Ca7CdGe16O40 (Cm) by r2SCANh → magnetization M 0.00 Bohr magnetons per atom
ZnGaAsS (R3m) by HSE → calculated smallest valence-to-conduction band separation at the same k-point 1.84 eV, calculated E_g^SOC 1.73 eV
ordered CuAlTe1.5S0.5 (C2) by HSE → calculated band gap 2.06 eV
MgNiIn4 (I4/mcm), (110) surface by RPBE → hydrogen adsorption energy calculated with the RPBE functional -0.053 eV, E_ads of CO (RPBE) -1.03 eV, ΔE(*H) − ΔE(*CO) (GGA-RPBE) 0.97 eV
Zr3O (P6322), no spin by r²SCAN → calculated band gap 0.00 eV
2H-tungsten disulfide, zirconium-for-tungsten substitution (Zr_W) by the study of a defect (r2SCAN+rVV10, against HSE06's band edges) → mid-gap defect formation energy in the most favourable chemical-potential limit 1.14 eV
CsGaS3 (P2_1/c) by r²SCAN → density ρ 3.32 g/cc, energy relative to the most stable decomposition products 7 meV per atom, cohesion energy 3.48 eV per atom
Ti3PdZn2 (P4mm), neutral Zn vacancy by GGA-PBEsol → change in net spin moment caused by a single vacancy 0.00 μ_B